Formula  Case  Method  Distance from the Mo atom to its nearest neighbour, Te (charge +3) [Å]  Distance from the Mo atom to its nearest neighbour, Te (charge +2) [Å]
Te-I  Mo_i defect  r2SCAN+rVV10  2.61  2.69